Formula & Space group & Theory & Result \\
\hline
ThNiPH & P4/nmm & r2SCAN & nearest-neighbour Ni–P distance 2.33 Å; nearest-neighbour Th–H distance 2.44 Å \\
ScMoRh6 & P4/mmm & r2SCAN & closest Rh–Rh contact distance 2.65 Å; nearest-neighbour Mo–Rh distance 2.69 Å; nearest-neighbour Sc–Rh distance 2.73 Å \\
Cu$_3$NiO(PO$_4$)$_2$ & P2$_1$/c & r²SCAN+U & nearest-neighbour P–O distance 1.52 Å; nearest-neighbour Cu–O distance 1.89 Å; nearest-neighbour Ni–O distance 2.02 Å \\
BaFe2(P2O7)2 & C2/c & r²SCAN+U & nearest-neighbour P–O distance 1.51 Å; nearest-neighbour Fe–O distance 1.96 Å; nearest-neighbour Ba–O distance 2.79 Å \\
V(BF4)2 & C2/c & r²SCAN+U & nearest-neighbour B–F distance 1.34 Å; nearest-neighbour V–F distance 2.09 Å \\
ZrRuPtIn & F$\bar{4}$3m & r2SCAN & nearest-neighbour Ru–In distance 2.83 Å; nearest-neighbour Zr–Pt distance 2.83 Å; nearest-neighbour Zr–Ru distance 2.83 Å \\
LaPtZn2 & Cmcm & r2SCAN & nearest-neighbour Pt–Zn distance 2.67 Å; nearest-neighbour La–Pt distance 2.85 Å \\
LaZrPd$_6$ & P4/mmm & r2SCAN & closest Pd–Pd contact distance 2.80 Å; nearest-neighbour Zr–Pd distance 2.80 Å; nearest-neighbour La–Pd distance 2.90 Å \\
Ni$_8$In$_2$Sb & C2/m & r2SCAN & closest Ni–Ni contact distance 2.43 Å; nearest-neighbour Ni–Sb distance 2.52 Å; nearest-neighbour Ni–In distance 2.55 Å \\
Ti$_6$Co$_5$Ir & Immm & r2SCAN & nearest-neighbour Ti–Co distance 2.58 Å; nearest-neighbour Ti–Ir distance 2.63 Å \\
TlFeTeO$_6$ & P$\bar{3}$1c & r²SCAN+U & nearest-neighbour Te–O distance 1.93 Å; nearest-neighbour Fe–O distance 2.01 Å; nearest-neighbour Tl–O distance 2.29 Å \\
Ba3InTi2O9 & P-3m1 & r2SCAN & nearest-neighbour Ti–O distance 1.90 Å; nearest-neighbour In–O distance 2.15 Å; nearest-neighbour Ba–O distance 2.86 Å \\
Mn$_3$(SeO$_3$)$_4$ & P$\bar{1}$ & r²SCAN+U+rVV10 & nearest-neighbour Se–O distance 1.63 Å; nearest-neighbour Mn–O distance 1.89 Å \\
Na$_2$CdBr$_4$ & Cmmm & r²SCAN+rVV10 & nearest-neighbour Cd–Br distance 2.79 Å; nearest-neighbour Na–Br distance 2.91 Å \\
Zr$_2$BBi & P6$_3$/mmc & r2SCAN & nearest-neighbour Zr–B distance 2.41 Å; nearest-neighbour Zr–Bi distance 3.13 Å \\
Fe2ZnC & R3m & r2SCAN & nearest-neighbour Fe–C distance 1.91 Å; nearest-neighbour Fe–Zn distance 2.63 Å \\
Fr3RbNa2Bi2 & P3m1 & r²SCAN+rVV10 & nearest-neighbour Na–Bi distance 3.38 Å; nearest-neighbour Rb–Na distance 3.88 Å; nearest-neighbour Fr–Bi distance 3.97 Å; nearest-neighbour Fr–Na distance 3.97 Å \\
Zr$_2$V$_4$Fe$_3$C$_3$ & C2/c & r2SCAN & nearest-neighbour V–C distance 1.99 Å; nearest-neighbour Zr–C distance 2.32 Å; closest Fe–Fe contact distance 2.58 Å \\
Sr$_2$LaSnO & P4/mmm & r²SCAN+rVV10 & nearest-neighbour La–O distance 2.53 Å; nearest-neighbour Sr–O distance 2.54 Å; nearest-neighbour Sr–Sn distance 3.59 Å \\
Rb$_2$KAgF$_6$ & I4/m & r2SCAN & nearest-neighbour Ag–F distance 2.07 Å; nearest-neighbour K–F distance 2.52 Å; nearest-neighbour Rb–F distance 2.88 Å \\
RbLu(SeO$_4$)$_2$ & P$\bar{3}$ & r2SCAN & nearest-neighbour Se–O distance 1.61 Å; nearest-neighbour Lu–O distance 2.19 Å; nearest-neighbour Rb–O distance 3.16 Å \\
Sc2V4Zn3N3 & C2/c & r2SCAN & nearest-neighbour V–N distance 1.96 Å; nearest-neighbour Sc–N distance 2.20 Å; closest Zn–Zn contact distance 2.60 Å \\
La$_2$Pt$_4$Ga$_3$Sb & P$\bar{4}$m2 & r2SCAN & nearest-neighbour Pt–Ga distance 2.49 Å; nearest-neighbour Pt–Sb distance 2.63 Å; nearest-neighbour La–Pt distance 3.33 Å \\
LaPSe$_4$ & P2$_1$/m & r²SCAN+rVV10 & nearest-neighbour P–Se distance 2.16 Å; nearest-neighbour La–Se distance 2.98 Å \\